Simulation summary

1. single hydrogen atom at an oxygen vacancy site in a-InGaZnO4, mean over 3 sites in a 1 Ga + 2 Zn environment: DFT-HSE06 (remark: a learned potential made the glass; not checked against measurements; in r2SCAN it would probably ionise first at some sites) lowest single-hop barrier (charge +1, from H on metal to a hydroxyl) 1.23 eV
2. α-cristobalite SiO2(101) with 4.9 Cl per nm², reaction Cl* + SiMe3(NMe2) → NMe2* + SiMe3Cl (SiMe3(NMe2) = (dimethylamino)trimethylsilane), 1.63 nm² cell: HSE06-D3(BJ)//r²SCAN+rVV10 (remark: not checked against measurements) reaction energy (from the separated reactants to the adsorbed products) -0.72 eV, reaction energy (from the separated reactants to the separated products) -0.40 eV, reaction energy (from the separated reactants to the separated products, with the surface annealed) -0.50 eV, desorption energy of the gaseous product 0.31 eV
3. unsupported (011) nanosheet comprising 8 cationic layers of orthorhombic Pca21-HfO2, polar axis ∥ c, 1 (3 O → 2 N)/37 Å² per face: one-shot HSE06 on r²SCAN+rVV10 orbitals and geometries (remark: not checked against measurements; the k-mesh can miss a band edge) ionisation energy (polarization's positive face) 4.90 eV, ionisation energy (polarization's negative face) 6.06 eV, electron affinity (polarization's positive face) 1.59 eV, electron affinity (polarization's negative face) 2.75 eV, calculated band gap (counting any surface states) 3.31 eV
4. bare Ru(0001), reaction Ru(acac)2(CO)2 → Ru(acac)(CO)2* + acac* (Ru(acac)2(CO)2 = bis(acetylacetonato)dicarbonylruthenium), 1.57 nm² cell: r²SCAN+rVV10 (remark: this method missed its lab check on barriers; a higher saddle may lie on the way; crowded by its periodic images; the adsorbed molecule has a nearly broken bond) activation barrier (from the adsorbed state) 0.82 eV